Simulation summary

rMS-RPBEl predicts that CaAuZn2Ge in I4mm has a cell volume per atom of 19.6 Å3/atom.
HSE06 hybrid DFT predicts that Mg3BeSTe3 in R3m, no. 160 has a theoretical direct gap E_g,dir of 2.680 eV.